Calculated properties

Formula  Space group  Method  Result  experiment
AgCuGa2  No. 119  SCAN  density of states within about 0.2 eV of the Fermi energy 0.329 states/eV per atom; mean magnitude of the group velocity on the Fermi surface 10.67 10⁵ m/s  -
ordered Cd0.75Hg0.25Te  No. 160  GW (G₀W₀@HSE06)  theoretical band gap 1.05 eV  Cd0.75Hg0.25Te (alloy, F-43m): optical gap = 1.15 eV (film, electrodeposited as x = 0.72, annealed at 300 C with Hg loss, optical absorption)